[Ce(C6H4O2)2(C6H5O2)(OH)]³⁻ in aqueous solution, roughly octahedral, doublet, ligand bound by 5 phenolic O, protonated at phenolic O; ligand, in any protonation state: catecholate by ωB97M-V/SMD//B3LYP-D4 with no outer waters → IAO charge on Ce 1.23 e, ⟨q_IAO(C6H4O2)⟩ per ligand -1.40 e, C6H5O2 ligand charge (IAO) -0.83 e, IAO charge on the hydroxide ligand -0.60 e, IAO charge on the most positive H 0.374 e, Ce spin population 1.01